B3LYP-D4/C-PCM run on second transition state in the aqueous cleavage of the Si-O bond of Si(OH)2F-OH by F⁻, 3 further explicit waters, etchant at 1 mol/L, associative path; at this point: Si-O breaks and H transfer finished: magnitude of the imaginary frequency = 113 cm-1
a collision-limit estimate on ωB97M(2)//PBE0-D3(BJ) run on gas-phase reaction Mo(CO)5(PF3) → Mo(CO)5 + PF3 (remark: not checked against measurements) finished: log10 of an upper bound on the high-pressure rate constant in s⁻¹ (200 °C) = 0.3, log10 of an upper bound on the high-pressure rate constant in s⁻¹ (300 °C) = 3.6, log10 of an upper bound on the high-pressure rate constant in s⁻¹ (400 °C) = 5.8
RPBE//rev-vdW-DF2 run on the reaction TiCpCl3* → Ti(cyclo[CCHCHCHCH])Cl3* + H* on Al-terminated Al3Ti(110) precovered with 8.6 Cl per nm², 1.4 nm² cell (remark: the surface itself rearranges; the layer rearranges into a higher form than its reference, and a lower one may exist; may include a further rebuilding of the surface; the layer is metastable) finished: energy of the transition state relative to the gas-phase reactant = 3.74 eV
PBE0-D3(BJ)/SMD//B3LYP-D4 with 12 explicit outer waters run on the aqueous equilibrium [Ba(C6H6O7)(H2O)8] ⇌ [Ba(C6H5O7)(H2O)5]⁻ + 3 H2O + H⁺, ligand, in any protonation state: citrate (remark: the same calculation in ωB97M-V/SMD missed its lab check; the method's mean absolute error on like measurements is 2.2 log units) finished: pKa at 25 °C = 1.9
DD-r2SCAN run on baddeleyite-type HfO2, interstitial Li atom paired with substitutional Sc on the Hf site (Li(i)–Sc(Hf)), in its lowest form at each charge (remark: the supercell may bias an open shell's anisotropy; not checked against measurements) finished: slope of the formation energy with tensile biaxial strain in the (001) plane (charge +1, Fermi level at the valence band top) = -28 meV/%, slope of the formation energy with tensile strain under uniaxial stress along [100] (charge +1, Fermi level at the valence band top) = -7 meV/%
HSE06 on r2SCAN geometries run on amorphous indium gallium zinc oxide with an atomic ratio of In:Ga:Zn = 4:1:1, O atom (bonded to 1 In, 1 Ga and 1 Zn at 1.82 to 2.23 Å), defect-free, quenched sample 7 (remark: such values missed their lab check; a learned potential made the glass) finished: quadrupole coupling C_Q of ¹⁷O = 6.19 MHz
HSE06 run on 2H-MoS2 (P63/mmc), interstitial N atom (N(i)) (remark: a lower state may be missing; this method missed its lab check) finished: transition level below conduction band (0/-1) = 0.67 eV
LAK on r2SCAN geometries run on F-43m AlSb host with carbon incorporated at 1.56% of the aluminum lattice positions (2.7×10²⁰ cm⁻³), periodic array of neutral dopants, at the undoped r2SCAN+rVV10 lattice, no spin-orbit coupling (remark: not checked against measurements) finished: computed mean energy of the minority-spin impurity band in the gap (above the valence band edge) = 0.94 eV, computed bottom of the minority-spin impurity band in the gap (above the valence band edge) = 0.63 eV, computed top of the minority-spin impurity band in the gap (above the valence band edge) = 1.03 eV, filling of the minority-spin impurity band in the gap = 5 %, share on C of the minority-spin impurity band in the gap = 15 %, share on C's neighbors of the minority-spin impurity band in the gap = 47 %
r2SCAN run on intermetallic NiAl (Pm-3m), Re diffusing by the vacancy mechanism, on Ni's site, paired with a vacancy of Ni finished: Bader charge of Re (in the lowest state) = -3.81 e, magnetic moment of Re (in the lowest state) = 0 μB, relaxation volume (in the lowest state) = 3.1 Å³, shortest Re-Al distance (in the lowest state) = 2.53 Å, shortest Re-Ni distance (in the lowest state) = 2.87 Å
rev-vdW-DF2 run on transition state for F penetration into the Si-terminated TaSi2(10-12) surface, the most weakly bound atom of an adsorbed layer of 9.8 F atoms/nm² (10 per cell), with the others left on the surface, between its most stable site up to 2.15 Å deep and that 2.15 to 4.3 Å deep (remark: the layer reconstructs the surface, and other reconstructions may be lower; the saddle leads to a state with a displaced host atom) finished: height of F above the clean surface's top atoms = -2.65 Å, distance from F to the nearest Ta = 2.24 Å, distance from F to the nearest Si = 2.29 Å, distance from F to the nearest other F of the layer = 5.17 Å, Bader charge of F = -0.80 e
r2SCAN+rVV10 run on bare GaSb(110) surface, reaction Mg (adatom) + Ga (top layer) → Mg (top layer) + Ga (adatom) (incorporation of an adatom), 1.58 nm² cell finished: mean length of the Mg atom's bonds to the host (in the top layer) = 2.79 Å
harmonic transition-state theory on RPBE//rev-vdW-DF2 run on the reaction SiH2I2* → SiH2I* + I* on Si-terminated C54-TiSi2(111) precovered with 3.7 N(CH3)2 per nm², 1.36 nm² cell (remark: the layer rearranges into a higher form than its reference, and a lower one may exist; any barrier to entering the layer is left out) finished: log10 of the reaction probability per collision from the gas (300 °C, if the layer doesn't block it) = -20.7
TASK on r2SCAN geometries run on F-43m GaSb host with carbon incorporated at 3.12% of the antimony lattice positions (5.5×10²⁰ cm⁻³), periodic array of neutral dopants, at the undoped r2SCAN+rVV10 lattice, no spin-orbit coupling (remark: not checked against measurements) finished: Fermi level below the valence band edge (undoped host with as many holes in rigid bands) = 0.272 eV, density of states at the Fermi level (undoped host with as many holes in rigid bands) = 3.2e+21 per eV per cm³
r2SCAN on r2SCAN+rVV10 geometries run on bare 4H-SiC(11-20), surface Si atom (bonded to 3 C, and to Cl of the adsorbate; 0.2 Å below the adsorbate-free surface's top heavy atom; one of 2 alike) beside reacted BCl3 (split into BCl2 (on C and Si) and Cl (on Si)), coverage 0.93 per nm² (remark: other products may be lower) finished: Bader charge of Si (ground state) = 2.74 e, Bader charge of Si (with the core hole, counting its charge) = 1.92 e, range of the initial-state Si 2p3/2 shifts over the like atoms (highest less lowest) = 0.14 eV
r2SCAN+rVV10 run on a bilayer of ZrSSe (Se-Zr-S from the bottom) on HfSe2 sliding from AbC AcB to AbC BaC stacking, sites lettered from the bottom, anions in capitals, strained to a common lattice (remark: not checked against measurements) finished: interlayer binding energy (in AbC BaC stacking) = 16.56 meV/Å², sliding barrier (out of AbC BaC stacking) = 13.25 meV per unit cell, sliding barrier per area (out of AbC BaC stacking) = 1.093 meV/Å², sliding barrier (out of AbC AcB stacking) = 12.85 meV per unit cell, peak interlayer shear stress (out of AbC BaC stacking) = 254 MPa
r2SCAN run on zinc-blende GaAs (F-43m), Be on Ga's site next to a vacancy of As, net spin 1 μB at charge -1 and 0 μB at charge -2 (remark: one charge is never the lowest (negative U); the pair isn't bound at some charges; such energies were too low in their lab check) finished: vertical photoionization energy (electron release from charge -2) = 0.44 eV, vertical emission energy if radiative (hole capture at charge -2) = 0.52 eV